Computed values

Formula & Symmetry & Method & Remark & Result \\
\hline
Cd5MgSSe5 & R3 & HSE06 & - & calculated direct band gap 1.971 eV \\
cubic NPtV$_3$ & Pm$\bar{3}$m & PET-MAD-S 1.6 (machine-learned potential) & without LO-TO splitting & top zone-centre optical mode 729 cm^-1 \\
trigonal S$_2$Se$_2$Sn$_3$Te$_2$ & P3m1 & HSE06 & doubtful: it includes the strain energy of another functional's geometry & heat of formation -0.24 eV per atom \\
trigonal Cd$_3$MgS$_6$Zn$_2$ & P3m1 & HSE06 & doubtful: it includes the strain energy of another functional's geometry & heat of formation -0.92 eV per atom \\